DFT results

With RPBE, we obtain for Ti substituting for Co at the coincidence interface of Si-terminated CoSi2(111) with Ti(0001) (area per solute 0.86 nm², surface cell ratio 7:12, relative rotation 10.9°, residual Ti strain -2.2% / -2.2%) (remark: not checked against measurements; an idealized interface, with no sites tried inside the Ti; the partner has distorted; holds only for this coverage, and its sign changes in a wider cell; the interface was relaxed in a higher electronic state; the solute relaxes over 1 Å off that site) a segregation energy from its most stable form, off the lattice sites beside an empty Co site, in bulk CoSi2 (negative if bound) (most stable site) of -0.02 eV.
With r2SCAN meta-GGA, we obtain for Mo replacing Co at the coincident-site interface formed by Si-terminated CoSi$_{2}$(111) and N-terminated WC-type TaN(0001) (solute on an Co site, 1.0 Å from the interface, 0.86 nm²/solute, 7:12 matched surface cells, rotated 10.9°, TaN strained by -2.2%/-2.2%) (remark: not checked against measurements; an idealized interface, with no sites tried inside the TaN; a lower structure may exist; the clean interface may be only metastable) a segregation energy from its most stable form, off the lattice sites beside an empty Co site, in bulk CoSi2 (negative if bound) of -2.14 eV.